Simulation summary

Crystal & Case & Theory & Remark & Formation energy of the added N (relative to N2 at 0 K, uncorrected) [eV] \\
\hline
shorted thin-film capacitor of wurtzite-structured Al$_{0.67}$Sc$_{0.33}$N(0001) with Ti-terminated TiN(111) as top and bottom electrodes & 8 cation planes thick, ordered alloy with zigzag chains of the rarer cation, rock-salt TiN strained to fit the film, abrupt single-domain model, polarized from bottom to top, with one added N atom in the bottom electrode, one per 55 Å², neutral cell & LDA on r2SCAN+rVV10 geometries & not checked against measurements; the electrode is strained by up to 5.6%; an electrode reconstructed; the added atom left the layer that it was put in & 4.84 \\